DFT results

low-density amorphous InGaZnO$_4$ (5.53 g/cm³), Ga atom (bonded to 4 O; 3.78 Å from the defect) at interstitial H (charge +1; as a hydroxyl; nearest metals In at 2.6 Å, In at 2.6 Å, Zn at 2.8 Å, Ga at 3.0 Å and Ga at 3.0 Å); r2SCAN (remark: not checked against measurements; a learned potential made the glass; without the cell's charged background, about 0.2 eV higher per unit of positive charge; with the core hole its sign may differ); ΔE$_B$(Ga 1s, initial state) with respect to the pristine-film Ga average 0.30 eV; initial-state Ga 1s core-level shift (CLS) from the same atom's binding energy in the pristine structure 0.08 eV